DFT results

With r²SCAN, we obtain for TaNb2C3 in C2/m (C2/m order with 50% unlike pairs) an enthalpy of formation of -0.6 eV per atom.
With PBE+U, we obtain for GdPdIn4 in P21/m an enthalpy of formation of -0.4 eV per atom.